First-principles data

Formula; Space group; System; Theory; Adhesion energy per unit area on Pd(001) calculated with r2SCAN+rVV10 [J m⁻²]; Wetting ratio with the palladium (001) surface calculated using r2SCAN with the rVV10 van der Waals correction; r2SCAN+rVV10 interfacial energy with Pd(001) [J m⁻²]
WO3; No. 14; partner: Pd(001), face: (1 0 0); r2SCAN+rVV10; 0.93; 0.22; 2.42
ZnAl2O4 spinel; No. 227; partner: Pd(001); r2SCAN+rVV10; 1.48; 0.35; 2.54